DFT results

According to r²SCAN, Cu2CdGeTe2S2 (Pmn21) has a density of 5.49 g/cc, a ΔE vs. competing phases of 47 meV/atom and an E_coh of 3.23 eV/atom.

At the TASK level, K2La2Ti3O10 (I4/mmm) shows a calculated Eg^dir − Eg (TASK) of 0.13 eV.

According to Boltzmann equation in r2SCAN, CuF₆Li₃ (R3̄) has a r2SCAN average phonon linewidth-to-frequency ratio at 300 K of 10.4 %.

At the r²SCAN level, the (310) surface plane of Au₃BaCd₂ (Cmcm) shows a surface energy of 0.7 J m⁻².

According to r²SCAN, Ga2SiTe (I-42d) has a density of 4.75 g/cc and a ΔE vs. competing phases of 21 meV/atom.

At the r2SCANh level, GeHg₂Se₄ (I4̄) shows a high-frequency relative permittivity of 8.32, a minimum optical phonon frequency at q = 0 of 36 1/cm and a highest Γ-point phonon frequency including LO–TO splitting of 294 1/cm.

At the harmonic phonons in HSE06 (with PBEsol+U's Born charges) level, EuK₃O₈V₂ (P2₁/m) shows a HSE06 mean phonon frequency ⟨ω⟩ of 324 1/cm, a HSE06 zero-point energy of 60.3 meV/atom, a wavenumber of the softest cell-doubling phonon with the HSE06 hybrid functional (negative when imaginary) of 30 1/cm, a highest HSE06 phonon frequency of 971 1/cm, a HSE06 rms displacement of V along one axis at 0 K of 0.0405 Å and an average force constant of vanadium (HSE06) of 850 N/m.

According to r²SCAN, the (301) surface plane of olivine-type GeNaO₄Tm has a surface energy of 1.2 J m⁻².

According to r²SCAN, Dy₃Ga₄ (Immm) has a bulk modulus of 77 GPa.

According to r2SCAN with the coupling to phonons, Ta₆Zn₇ (R3̄m) has a r2SCAN Sommerfeld coefficient of 11.79 mJ/(mol K²).

According to Meep, on r2SCAN with the gap of HSE06, Sc2Zr2O7 (Fd-3m) has a flat-lens zone efficiency η under 365 nm illumination of 76.6 %.

At the r²SCAN level, Fe2Co3Al (P-3m1) shows an average volume per atom of 11 Å³ per atom.